First-principles data

compound  case  theory  remark  lower bound on log10 of the TiN(100):Al2O3 uptake-rate ratio at 250 °C  lower bound on log10 of the TiN(100):Al2O3 uptake-rate ratio at 350 °C  log10 of the TiN(100)/Al2O3 uptake rate ratio, upper limit, at 250 °C  log10 of the TiN(100)/Al2O3 uptake rate ratio, upper limit, at 350 °C
bare TiN(100) vs. amorphous Al2O3 (7.2 OH nm⁻²)  initial uptake of bis(ethylbenzene)molybdenum after the inhibitor 3-hexyne (100 Pa; a layer with a one-molecule gap in each cell wherever it stays), precursor pressure of 10 Pa  transition-state theory on r²SCAN+rVV10 (no better than guessing on published processes)  this method missed its lab check on sticking probabilities; first steps on ideal surfaces, not a film's selectivity; one patch of a glass that a learned potential made; the limits are for a further step that takes 1 s or no time; the slab has a lower form; this approach missed its lab check on selectivity; uptake on Al2O3 may be too low; uptake on TiN(100) is rough  0.0  0.1  2.8  4.7